First-principles data

RhMoZr2 [P4/mmm] by GGA-PBEsol -> elastic stiffness c13 117.2 GPa, elastic stiffness c33 276.1 GPa, elastic stiffness c44 52.09 GPa, free-carrier plasma energy averaged over all directions 4.699 eV, intraband plasma frequency ω_p (E ∥ ab) 4.861 eV, intraband plasma energy for polarisation parallel to the c axis 4.357 eV
AlCu2Ba [C2/m] by HSE -> calculated band gap 0.00 eV